PBEsol run on VMo2S4 (C2/m) finished: shortest distance from S to its first shell of neighbours = 2.365 Å, longest distance from S to its first shell of neighbours = 2.544 Å
r²SCAN+D3(BJ) run on WTiSSe3 (C2/m) finished: shortest distance from S to its first shell of neighbours = 2.416 Å, longest distance from S to its first shell of neighbours = 2.495 Å